Formula	Symmetry	Method	Remark	Energy of mixing ΔE_mix (reference states: Ta2O5 and Nb2O5, both in space group Cmmm) [meV per atom]
orthorhombic TaNbO5	No. 38	DFT (LDA)	doubtful: the cell and its end members may not have kept one structure	-0.553
monoclinic TaNb3O10	No. 8	optB86b-vdW	doubtful: it includes the strain energy of another functional's geometry	-0.320